DFT results

1. L12 Pt3In [Pm-3m, no. 221], Sb replacing Pt (Sb_Pt), 1 out of 24: DFT (PBEsol) substitutional energy -0.10 eV
2. CuGa3As2Se2 [P-4m2], S substituting for As, 1 in 8: SCAN+rVV10 (remark: doubtful: it includes the strain energy of another functional's geometry) substitutional energy 0.30 eV